1. Si on C's site near the interface of nitrided SiO2 on the polar faces of 4H-SiC, 0.7 Å into the 4H-SiC from interface 1, the Si face, (0001), of 4H-SiC against nitrided SiO2, at a site bonded to 4 Si: hybrid DFT (HSE06) (remark: one site in one model; this method missed its lab check) isotropic Si-29 hyperfine coupling of the atom with the most spin (charge state +1) -543.4 MHz
2. interstitial H near the HfSiO4/Si(001) interface, 0.6 Å into the Si from interface 1, the upper (001) face of Si against HfSiO4, bonded to 1 O at charge +1, bonded to 2 Hf at charge -1: hybrid DFT (HSE06) (remark: one site in one model; this method missed its lab check) isotropic Si-29 hyperfine coupling of the atom with the most spin (charge state 0) -203.6 MHz